Computed values

Within r2SCAN+rVV10, from the Fermi surface, K2Au3 (Immm) is found to have an average plasma frequency ωp of 4.31 eV. Within PBEsol, from the Fermi surface, ScMoC2 (P63/mmc) is found to have an average plasma frequency ωp of 4.35 eV. YIrC (P42/mmc) was studied in r2SCAN+rVV10, from the Fermi surface, where its average plasma frequency ωp equals 4.89 eV. Zr3Rh4 (R-3) was studied in r2SCAN, from the Fermi surface, where its average plasma frequency ωp equals 2.50 eV. Within r2SCAN, from the Fermi surface, Ni4P11 (Cm) is found to have an average plasma frequency ωp of 2.17 eV. Within r2SCAN+rVV10, from the Fermi surface, Y3Pb2Ge3 (Cmcm) is found to have an average plasma frequency ωp of 3.73 eV. NaMg2Au (Fm-3m) was studied in r2SCAN, from the Fermi surface, where its average plasma frequency ωp equals 6.97 eV. PdPtTe2 (R3m) was studied in r2SCAN, from the Fermi surface, where its average plasma frequency ωp equals 6.32 eV. Within r2SCAN+rVV10, from the Fermi surface, CsAu2Zn2 (I4/mmm) is found to have an average plasma frequency ωp of 4.82 eV. Mo2SbS2 (P21/m) was studied in r2SCAN, from the Fermi surface, where its average plasma frequency ωp equals 2.67 eV. Within r2SCAN+rVV10, from the Fermi surface, InTa2S4 (P3m1) is found to have an average plasma frequency ωp of 3.80 eV. NbMnSi (P-62m) was studied in r2SCAN, from the Fermi surface, where its average plasma frequency ωp equals 1.82 eV. Within r2SCAN+rVV10, from the Fermi surface, Y3Ge3H2 (Cmcm) is found to have an average plasma frequency ωp of 2.56 eV. Within r2SCAN+rVV10, from the Fermi surface, ThAsTe2 (Cmcm) is found to have an average plasma frequency ωp of 5.87 eV. InNb6Se2S6 (P-3) was studied in r2SCAN+rVV10, from the Fermi surface, where its average plasma frequency ωp equals 2.49 eV. Ta3TeSe5 (Cm) was studied in r2SCAN+rVV10, from the Fermi surface, where its average plasma frequency ωp equals 2.01 eV.